First-principles data

rutile TiO2 (#136), Ir on the Ti site (IrTi), charge 0, spin 1/2, about C2h symmetry, nucleus: O with 2 Ti at 1.95 to 1.97 Å and 1 Ir at 1.98 Å, 1.98 Å from the atom with the most spin, mean of 2 alike
functional: r2SCAN on HSE06 geometries
¹⁷O quadrupole coupling constant: -4.52 MHz
atomic spin population (Voronoi partitioning): 0.071 electrons

α-Al2O3 (R-3c), Ge on Al's site next to Zn on Al's site, charge +1, spin 1/2, about C1 symmetry, nucleus: O with 4 Al at 1.86 to 1.98 Å, 4.62 Å from the atom with the most spin
functional: r2SCAN on HSE06 geometries
¹⁷O quadrupole coupling constant: 1.77 MHz
atomic spin population (Voronoi partitioning): 0.035 electrons

monoclinic HfO2, Sc–F complex (ScHf–FO), charge +1, spin 1/2, on the O site with 3 Hf at a mean 2.08 Å, about C1 symmetry, nucleus: O with 1 Sc at 2.16 Å and 2 Hf at 2.17 to 2.23 Å, with the most spin
functional: r2SCAN on HSE06 geometries
¹⁷O quadrupole coupling constant: -11.6 MHz
atomic spin population (Voronoi partitioning): 0.666 electrons

monoclinic ZrO2 (#14), vacancy–Mg complex (VO–MgZr), charge -1, spin 1/2, on the O site with 3 Zr at a mean 2.09 Å, about C1 symmetry, nucleus: O with 4 Zr at 2.16 to 2.28 Å, 2.23 Å from the atom with the most spin
functional: r2SCAN on HSE06 geometries
¹⁷O quadrupole coupling constant: -0.59 MHz
atomic spin population (Voronoi partitioning): 0.011 electrons

cassiterite (SnO2), N–N complex (NO–NO), charge +2, spin 1, about C1 symmetry, nucleus: O with 3 Sn at 2.06 Å, 3.61 Å from the atom with the most spin
functional: r2SCAN on HSE06 geometries
¹⁷O quadrupole coupling constant: 6.30 MHz
atomic spin population (Voronoi partitioning): 0.035 electrons

alpha-quartz SiO2 (#154), Cu–S complex (Cu_i–S_O), charge 0, spin 1/2, about C1 symmetry, nucleus: O with 2 Si at 1.62 Å, 3.21 Å from the atom with the most spin
functional: r2SCAN on HSE06 geometries
remark: this charge is never the stable one
¹⁷O quadrupole coupling constant: -4.90 MHz
atomic spin population (Voronoi partitioning): 0.013 electrons

c-In2O3, O–Ti complex (O_i–Ti_In), charge +2, spin 1/2, on the In site with 6 O at a mean 2.19 Å, about C1 symmetry, nucleus: O with 1 Ti at 1.92 Å and 3 In at 2.23 to 2.36 Å, 2.46 Å from the atom with the most spin
functional: r2SCAN on HSE06 geometries
¹⁷O quadrupole coupling constant: 1.96 MHz
atomic spin population (Voronoi partitioning): 0.043 electrons

ZrHfO4 (#7), Si–N complex (SiHf–NO), polar orthorhombic phase, Hf and Zr in alternate (001) planes, charge 0, spin 1/2, on the O site with 2 Hf and 1 Zr at a mean 2.11 Å, about C1 symmetry, nucleus: O with 2 Zr at 2.01 to 2.15 Å and 1 Hf at 2.17 Å, 2.91 Å from the atom with the most spin
functional: PBEsol on HSE06 geometries
remark: this charge is never the stable one; the sign means little, as η is near 1
¹⁷O quadrupole coupling constant: 1.46 MHz

β-Ga2O3 (#12), Pt on the Ga site (PtGa), charge 0, spin 1/2, on the Ga site with 6 O at a mean 2.00 Å, about C1 symmetry, nucleus: O with 2 Ga at 1.84 to 1.95 Å and 1 Pt at 2.02 Å, 2.02 Å from the atom with the most spin
functional: r2SCAN on HSE06 geometries
¹⁷O quadrupole coupling constant: 6.82 MHz
atomic spin population (Voronoi partitioning): 0.014 electrons

tetragonal TiSrO3, Cd on the Ti site (CdTi), charge -1, spin 1/2, about C1 symmetry, nucleus: O with 1 Ti at 1.81 Å, 1 Cd at 2.14 Å and 4 Sr at 2.58 to 3.04 Å, 5.01 Å from the atom with the most spin
functional: r2SCAN on HSE06 geometries
remark: this charge is never the stable one; some of the distortion may be the host's own
¹⁷O quadrupole coupling constant: -1.57 MHz
atomic spin population (Voronoi partitioning): 0.017 electrons

cubic Y2O3 (Ia-3), vacancy of Y next to interstitial H, charge -1, spin 1/2, on the Y site with 6 O at a mean 2.28 Å, about C1 symmetry, nucleus: O with 4 Y at 2.28 to 2.35 Å, 2.81 Å from the atom with the most spin
functional: DD-PBE0 on HSE06 geometries
remark: this charge is never the stable one; the sign means little, as η is near 1
¹⁷O quadrupole coupling constant: 0.98 MHz

MgO (Fm-3m), Na on Mg's site next to Na on Mg's site, charge -1, spin 1/2, about C2v symmetry, nucleus: O with 6 Mg at 2.11 to 2.19 Å, 2.64 Å from the atom with the most spin
functional: r2SCAN on HSE06 geometries
remark: HSE06, which gave the structure, may spread the hole too far
¹⁷O quadrupole coupling constant: -3.10 MHz
atomic spin population (Voronoi partitioning): 0.176 electrons

alpha-quartz GeO2, Si–Al complex (SiGe–AlGe), charge +1, spin 1, about C1 symmetry, nucleus: O with 1 Si at 1.60 Å and 1 Ge at 1.76 Å, 4.94 Å from the atom with the most spin
functional: r2SCAN on HSE06 geometries
¹⁷O quadrupole coupling constant: -5.73 MHz
atomic spin population (Voronoi partitioning): 0.079 electrons